DFT results

The Ge(Zr)–F(O) center in m-zirconia (charge 0, spin 1/2, on the O site with 3 Zr at a mean 2.09 Å, about C1 symmetry, nucleus: Zr with 7 O at 2.06 to 2.28 Å, 3.74 Å from the atom with the most spin) was studied in PBEsol on HSE06 geometries (remark: this charge is never the stable one; the isotropic part lacks core polarization), where its Zr-91 spin-dipolar hyperfine constant A_dip (A∥ = A_iso + 2A_dip) equals -0.76 MHz.